{"formula": "NbMoS4", "sg": "Cm", "xc": "MACE-MPA-0 (machine-learned potential)", "remark": "doubtful: it includes the strain energy of another functional's geometry", "formation enthalpy [eV per atom]": -0.92}
{"formula": "Nb₂W₃", "sg": "No. 12", "case": "(110) face, 4.3 Å film", "xc": "GGA-PBEsol", "surface energy γ [J m⁻²]": 3.31}